[ωB97X-D3(BJ)] gaseous RuCl3(NH2)⁺, doublet, cation of: amidotrichlororuthenium: minimum Ru–Cl distance between central atom and ligand = 2.130 Å, longest Ru–Cl distance from the central atom to a ligand = 2.152 Å, d(Ru–N) = 1.783 Å, smallest angle between two Ru–Cl bonds at the same Ru atom = 105 deg, largest Cl–Ru–Cl bond angle = 125 deg, smallest Cl–Ru–N bond angle = 94 deg